Calculated properties

SnZrCl6 (R-3, rhombohedral) | PBEsol (remark: doubtful) | hole mass (harmonic mean over directions): 1.529 m_e
GeSbSe3 (R-3, rhombohedral) | mTASK | hole mass (harmonic mean over directions): 0.330 m_e
BaCdOS (P63mc) | mTASK (remark: doubtful) | hole mass (harmonic mean over directions): 2.799 m_e
Mg3CdTe3S (R3m, rhombohedral) | LDA | hole mass (harmonic mean over directions): 0.368 m_e | energy of mixing from Mg3CdTe4 and Mg3CdS4 in the P-43m structure: 29.20 meV/atom